When HCO adsorbed on Ru(10$\bar{1}$5) precovered with 1.2 chd per nm² (1.69 nm² cell, chd: 1,3-cyclohexadiene) is calculated with optB88-vdW//rev-vdW-DF2 (remark: the same calculation in rev-vdW-DF2 missed its lab check on clean surfaces; the clean surface's cell may differ in width), the coverage-induced change in adsorption energy from the clean surface (positive if weaker) is 0.30 eV.